Calculated properties

TiKF2BrCl [I4/mmm] was studied in MS-PBEl (remark: doubtful: it includes the strain energy of another functional's geometry), where its mixing enthalpy with respect to P4/mmm KTiF2Cl2 and P4/mmm KTiF2Br2 equals 3.157 meV/atom.